rev-vdW-DF2//r2SCAN+rVV10 predicts that the etch step (*Si)3SiF + H2O2(g) → (*Si)2SiF(OH) + *Si(OH) (H2O2 breaking the Si-Si back bond) on Si(111), with one H on each top Si atom (1.15 nm² cell) (remark: not checked against measurements) has an energy of reaction, separated reactants to product of -3.43 eV.

ωB97X-D3(BJ) predicts that gaseous SiClI3 (name: chlorotriiodosilane) has a charge on the Si atom from Hirshfeld population analysis (HPA) of 0.20 e, a charge on the Cl atom from Hirshfeld population analysis (HPA) of -0.09 e and a Hirshfeld charge q(I) per atom of -0.04 e.

BEEF-vdW on rescaled rev-vdW-DF2 geometries gives In-doped stepped Rh(211) (one dopant atom on the Rh site 4.5 Å below the surface) (remark: the same calculation in rev-vdW-DF2 missed its lab check on pure metals) a substitution energy E_sub with InH3 gas minus 3/2 H2 as the In reservoir and solid Rh as the Rh reservoir of -2.17 eV.

PBEsol + Boltzmann transport with a constant relaxation time gives Zr2Ag (I4/mmm, No. 139) (r2SCAN-relaxed structure) (remark: the same calculation in r2SCAN missed its lab check on Hall coefficients for a constant mean free path; the mean Hall coefficient's sign depends on the scattering that is assumed) an ordinary Hall effect (OHE) coefficient in a weak a-axis magnetic field at 295 K (negative for electrons) of 3.93 ×10⁻¹⁰ m³/C, an ordinary Hall resistivity per unit field ρH/B at 295 K for weak B along c (negative for electron-like conduction) of 0.726 ×10⁻¹⁰ m³/C and a directionally averaged low-field Hall coefficient R0 at T = 295 K of 2.87 ×10⁻¹⁰ m³/C.

HISS gives V_O in amorphous In-Ga-Zn-O (In:Ga:Zn = 5:1:3 at. ratio) (168-atom model no. 4) (remark: a learned potential made the glass; not checked against measurements; the highest saddle's energy is only estimated; corrected for the glass's own relaxation) an effective long-range hopping barrier with the deepest site as energy zero, charge +2 of 1.82 eV.

r2SCAN+rVV10 predicts that wurtzite Al0.833Sc0.083Ga0.083N, 180° domain wall, (10-10) wall plane (zigzag inversion domain boundary (IDB*), single random configuration of 216 sites) (remark: not checked against measurements) has a domain wall formation energy (DWE) of 240 mJ/m² and an average barrier to domain-wall displacement by one step with the wall constrained to stay planar of 524 mJ/m².

PBE0-D3(BJ)//ωB97X-D3(BJ) predicts that the gas-phase electron-impact dissociative ionization SCl2 + e⁻ → Cl⁺ + SCl + 2e⁻ (remark: not checked against measurements) has a thermochemical reaction threshold ΔE(0 K) of 15.58 eV.

PBE0-D3(BJ)//ωB97X-D3(BJ) predicts that gaseous TeHF (name: fluorohydridotellurium) (remark: not checked against measurements) has an ionisation energy (vertical) of 9.17 eV, an adiabatic ionization potential of 9.11 eV, a vertical EA of 0.63 eV and an anion VDE of 2.10 eV.

r2SCAN+rVV10 gives polar orthorhombic (Pca21) Hf0.5Zr0.5O2 with La on 6.25% of the cation sites and compensating vacancies on 1.56% of the O sites ((001) film at -1% biaxial strain, one quasi-random Hf15Zr15La2O63 cell, uniform polarization reversal with the polar and spacer layers swapping roles) (remark: not checked against measurements) an energy barrier to polarisation reversal, ΔEb of 59.3 meV per formula unit, an energy difference between the reversed and initial states at fixed dopant positions of 36.6 meV per formula unit and a Psp (half the switching charge along c) of 50.1 μC/cm2.

LDA on r2SCAN+rVV10 geometries gives a free-standing (101) film of 6 cation layers cut from tetragonal (P42/nmc) Hf0.5Zr0.5O2 (indexed on a 3.6 × 3.6 × 5.2 Å cell, Hf and Zr in alternate planes, bare, doped with 2 N for O and 1 O vacancy per 45 Å² cell, dopants in the second cation layer) (remark: not checked against measurements; the doped film is only metastable) a nitrogen incorporation energy with uptake of NH3 and release of H2O of 2.347 eV per N and an E_vac offset change vs. undoped film (dopant-side face − far face) of -0.95 eV.

r2SCAN ΔSCF on r2SCAN+rVV10 geometries gives a surface Al atom (bonded to 4 O, and to N of the adsorbate; 1.7 Å below the adsorbate-free surface's top heavy atom) beside intact adsorbed Al(NMe2)3 on amorphous Al2O3 with a surface OH density of 7.2 nm⁻² (surface concentration Γ = 0.90 nm⁻²) (remark: its lab check passed, but had no case like this; one small patch, and a learned potential made the glass; the surface is metastable, as it has a lower form; at best metastable, as a reacted form is lower; a bond of the surface opens) an aluminum 2p3/2 core-electron binding energy shift (ΔCEBE) from the same level in the substrate of 0.23 eV, an initial-state term of ΔEB(Al 2p3/2) relative to the substrate line of 0.26 eV and a ΔBE_final(Al 2p3/2) vs. substrate peak of -0.03 eV.

scalar-relativistic r2SCAN gives an isolated system of one neutral calcium atom and one neutral cobalt atom (lowest state found, referenced to the free atoms) (remark: not checked against measurements; r2SCAN's free Co atom has a configuration that isn't the lowest in CCSD(T)) a V(r = 0.8 Å) of 162.2 eV, a V(r = 0.9 Å) of 95.61 eV, a V(r = 1 Å) of 57.47 eV, a V(r = 1.1 Å) of 34.17 eV, a V(r = 1.2 Å) of 19.60 eV and a V(r = 1.3 Å) of 10.67 eV.

ωB97M-V//ωB97X-D3(BJ) predicts that gas-phase negative ion formation via e⁻ + ZrCl3(NCO) → ZrCl2(NCO)⁻ + Cl (remark: not checked against measurements; a ground state's spin is unsure; spin-contaminated) has a thermochemical reaction threshold ΔE(0 K) of 3.46 eV.

ωB97M-V/C-PCM//B3LYP-D4 gives the aqueous cleavage of the Si-O bond of Si(CH3)3-OSi(OH)3 (a cluster model of a silylated oxide or low-k film) by NH3 (3 further explicit waters, etchant at 1 mol/L, direct path with no adduct) (remark: this method missed its lab check; the change with temperature is unreliable) a log10 k (Eyring, per bond, k in s⁻¹, 80 °C, 1 M etchant) of -7.2.

DFT-HSE06 predicts that near-interfacial H_i defect in an a-HfO2/a-InGaZnO4 stack (site in a-HfO2 at 1.3 Å from interface no. 1, bound to 1 O in the +1 state and to 2 Hf in the -1 state) (remark: one site in one model) has a net spin magnetic moment in charge state +1 of 0.00 μB, a d_min of the H atom (bond to O, q = +1) of 0.975 Å and an IAO partial charge on H (charge state +1) of 0.38 e.

rev-vdW-DF2//r2SCAN+rVV10 predicts that the reaction [C4H10N]* + Hf(NMe2)4 → NMe2* + [C4H10N]Hf(NMe2)3 (Hf(NMe2)4 = tetrakis(dimethylamido)hafnium) at a full inhibitor layer of butylamine (bound by BuNH2 + OH* → C4H10N* + H2O; 4.2 per nm²), less one molecule per cell, on OH-terminated amorphous HfO2 (6.7 OH nm⁻²) (1.19 nm² of surface per supercell) (remark: not checked against measurements; from a constrained structure, not a true saddle; one patch of a glass that a learned potential made; the constraint may raise the top; the products lie above the transition state) has an ETS − E(separated reactants) of 0.20 eV.

r2SCAN + SOC gives Hf2Al3 (Fdd2) (r2SCAN structure, axes c < a < b) a G/A (ballistic) across (111) of 0.446 ×10¹⁵ S/m².

r2SCAN with HSE06 band edges predicts that Al on Dy's site in Dy2O3 (Ia-3) (on the 8a site with 6 O neighbours at a mean 2.28 Å) (remark: a further charge may be stable) has a maximum stable charge state of 3 e and a lower limit of the stable charge states of 0.00 e.

r2SCAN ΔSCF on r2SCAN+rVV10 geometries predicts that an F atom (bonded to Si of the surface) of reacted BF3 (split into CH3BF2 (with CH3 from the slab, with no bond to the surface) and F (on Si)) on amorphous SiO2 surface with Si-CH3 species at an areal density of 4.1 nm⁻² (surface concentration Γ = 0.69 nm⁻²) (remark: not checked against measurements; one small patch, and a learned potential made the glass; other products may be lower) has a F 1s core-electron binding energy shift (ΔCEBE) relative to F bound to B in an isolated BF3 molecule of -3.11 eV, a F 1s XPS shift due to initial-state effects, relative to B-bound F in BF3 vapor of -1.37 eV and a final-state effect on the F 1s core-electron binding energy shift from F bonded to B in gaseous BF3 of -1.74 eV.

CCSD(T)//ωB97X-D3(BJ) gives the gas-phase dissociative electron attachment e⁻ + GeMe(OH) → Ge(OH)⁻ + CH3 (remark: not checked against measurements) a thermochemical reaction threshold ΔE(0 K) of 2.18 eV.

r2SCAN+rVV10 predicts that one Ga atom on free-standing monolayer GaSe with one Se vacancy in the upper face (where it lands from above, in a periodic sheet of 63 atoms) has an ε_HOMO relative to E_vac on the atom's side of -5.19 eV and an E_LUMO − E_vac (atom side) of -4.42 eV.

r2SCAN-D4//ωB97X-D3(BJ) gives the gas-phase bond fission of S(O)H yielding SO + H (remark: not checked against measurements) a bond dissociation energy at 0 K of 2.41 eV.

CCSD(T)//ωB97X-D3(BJ) predicts that the gas-phase ion-pair formation e⁻ + EtOH → OEt⁺ (rearranged) + H⁻ + e⁻ (parent molecule: ethanol) (remark: not checked against measurements) has a thermochemical reaction threshold ΔE(0 K) of 10.02 eV.

DFT-r2SCAN gives chlorine segregated at the Cu(111)∥C-terminated 3C-SiC(-1-1-1) coincidence interface (substitutional solute on the Cu sublattice at 1.4 Å from the interfacial plane, 0.72 nm² per solute, 13:9 supercell matching, rotation 13.9°, in-plane strain in SiC of -1.4% and -1.4%) (remark: not checked against measurements; an idealized interface, with no sites tried inside the SiC) a solute binding energy relative to a substitutional site in bulk Cu, negative if bound of -0.32 eV.

DD-RSH-CAM gives Mn on Sn's site in alpha-SnO (P4/nmm) a Mn–O nearest-neighbour bond length for charge 0 of 2.11 Å and an off-centre displacement of the Mn atom at charge 0 of 0.32 Å.

transition-state theory on optB88-vdW//r2SCAN+rVV10 gives the reaction O-H* + MoO2Cl2 → O-MoO2Cl* + HCl at a full inhibitor layer of (dimethylamino)trimethylsilane (bound by SiMe3(NMe2) + H* → SiC3H9* + C2H7N; 2.7 per nm²), less one molecule per cell, on amorphous WO3 with an OH density of 4.1 nm⁻², as a model of native W oxide (surface cell area 1.46 nm², p = 10 Pa) (remark: not checked against measurements; one patch of a glass that a learned potential made; with estimated vibrations) a log10 of the site-normalized net reaction rate in s⁻¹ at 250 °C, with competing channels neglected of -6.4, a log10 of the site-normalized net reaction rate in s⁻¹ at 400 °C, with competing channels neglected of -5.2 and a log10 of the site-normalized net reaction rate in s⁻¹ at 550 °C, with competing channels neglected of -4.4.

r2SCAN-D4//ωB97X-D3(BJ) gives the gas-phase dissociative ionization e⁻ + InF3(PMe3) → InF2(PMe3) + F⁺ + 2 e⁻ (remark: not checked against measurements) a thermochemical reaction threshold ΔE(0 K) of 22.27 eV.

LAK + Boltzmann transport with a constant relaxation time predicts that Pd3Te2 (Cmcm) (r2SCAN structure, axes a < c < b) (remark: the same calculation in r2SCAN missed its lab check on Hall coefficients for a constant mean free path; a component's sign depends on the scattering that is assumed; so anisotropic that a polycrystal's value can lie far from the mean) has an ordinary Hall effect (OHE) coefficient in a weak a-axis magnetic field at 295 K (negative for electrons) of 1.14 ×10⁻¹⁰ m³/C, an ordinary Hall effect (OHE) coefficient in a weak b-axis magnetic field at 295 K (negative for electrons) of -0.049 ×10⁻¹⁰ m³/C, an ordinary Hall resistivity per unit field ρH/B at 295 K for weak B along c (negative for electron-like conduction) of 1.39 ×10⁻¹⁰ m³/C and a directionally averaged low-field Hall coefficient R0 at T = 295 K of 0.828 ×10⁻¹⁰ m³/C.

B2GP-PLYP-D3(BJ)//ωB97X-D3(BJ) predicts that the F⁻ + SO2(OH)⁺ ion-pair channel of gas-phase FSO3H under electron impact (parent molecule: fluorosulfonic acid) (remark: not checked against measurements) has a thermochemical reaction threshold ΔE(0 K) of 10.61 eV.

optB88-vdW//rev-vdW-DF2 gives the reaction Ti(N(CH3)2)2(C2H5)Cl* → Ti(N(CH3)2)2Cl* + C2H5* on Al-terminated γ-TiAl(110) (remark: this method puts whole depositions too far uphill) a reaction energy for separately adsorbed reactants and products of -0.09 eV.

HSE06 (relaxed in HSE06) predicts that fluorine incorporated in place of oxygen in an amorphous In-Ga-O network (In-to-Ga ratio of 1 to 2) (O site, originally CN = 3 with r(O–Ga) = 1.94, 1.97 Å and r(O–In) = 2.19 Å, EC − EF = 0, w.r.t. ½F2 and ½O2) (remark: a learned potential made the glass; not checked against measurements; one site in one model) has a ΔEf (charge +1) of -1.22 eV.

ωB97X-D3(BJ) gives gaseous BCl2N(CH3)2 an electric dipole moment of 3.23 D.